Calculated properties

According to r2SCAN, LiLuCu2As2 (P-3m1) has an imaginary part of the dielectric constant due to interband transitions at 0.5 eV of 0.68, an imaginary part of the dielectric constant due to interband transitions at 0.75 eV of 4.4, an imaginary part of the dielectric constant due to interband transitions at 1 eV of 12, an imaginary part of the dielectric constant due to interband transitions at 1.25 eV of 14, an imaginary part of the dielectric constant due to interband transitions at 1.5 eV of 17 and an imaginary part of the dielectric constant due to interband transitions at 2 eV of 18. According to r2SCAN, Ba2Au7Ge (P-4m2) has a C11 of 87.4 GPa, a C12 of 58.7 GPa, a C13 of 73.3 GPa, a C33 of 94.5 GPa, a C44 of 16.3 GPa and a C66 of 3.8 GPa. According to HSE06, KHgAuSe2 (P2/c) has a calculated E_g^dir of 2.60 eV, a calculated fundamental gap including spin–orbit effects of 1.97 eV and a calculated smallest direct gap including spin–orbit coupling (SOC) of 2.56 eV. According to r2SCAN+rVV10, CsKTl2Br4 (P2/m) has a zz component of the Cs electric-field-gradient tensor in its principal axis system of 2.09 ×10²¹ V/m², an EFG asymmetry parameter η at the Cs site of 0.86, a magnitude of the Cs quadrupole coupling constant of 0.174 MHz, a highest nuclear quadrupole resonance frequency of cesium of 0.034 MHz, a zz component of the K electric-field-gradient tensor in its principal axis system of -0.39 ×10²¹ V/m² and an EFG asymmetry parameter η at the K site of 0.97. At the r2SCAN+U level, K3Ce2EuO6 (C2/m) shows an electron occupation of the 5d subshell per europium atom of 1.0, a centre of gravity of the occupied Eu 5d states with respect to the Fermi energy of -3.93 eV, an electron occupation of the 4f subshell per europium atom of 6.5, a centre of gravity of the occupied Eu 4f states with respect to the Fermi energy of -0.74 eV, an electron occupation of the 2p subshell per oxygen atom of 4.9 and a centre of gravity of the occupied O 2p states with respect to the Fermi energy of -3.64 eV. At the r2SCAN level, Ca2Ag5Al5 (Pmmm) shows a spectral position of the reflectivity minimum of 670 nm and a R_min at the reflectivity dip of 52 %. At the r2SCAN level, Pt3In2Sn2 (C2/m) shows a spectral width of the hyperbolic regime of 0.00 eV and an interband ε_2 averaged over 800–2500 nm of 32. At the r2SCAN level, Th2Ni3ZnSi4 (P-4m2) shows a nearest-neighbour Ni–Si distance of 2.33 Å, a nearest-neighbour Zn–Si distance of 2.43 Å and a nearest-neighbour Th–Si distance of 3.10 Å. At the r2SCAN level, Y3RhPt2Zn3 (P-62m) shows a D(E_F) with spin-orbit interaction of 0.55 per eV per atom and a cohesive energy with SOC of 4.50 eV per atom. At the r2SCAN level, ZrFe6Ge4 (R-3m) shows a shear modulus of 61.1 GPa, a Young's modulus (Y) of 161 GPa, a Poisson's ratio ν of 0.32, a density of 7.92 g/cm^3, a bulk modulus (K) of 148 GPa and an elastic anisotropy index Aᵁ of 3.1. According to r2SCAN+rVV10 shifted to the HSE06 gap, W3Te4Se2 (P3m1) has a static refractive index n(0) of 3.66, an ion-clamped dielectric constant of 13.4, a refractive index n (λ = 589 nm) of 4.38, a birefringence in the long-wavelength limit of 0.780, a birefringence (λ = 589 nm) of 1.198 and a photon energy at which the direct absorption coefficient reaches 1 μm⁻¹ of 1.45 eV. At the r2SCAN level, RbRu(HF2)F4 (P1) shows an average volume per atom of 15.3 Å³/atom.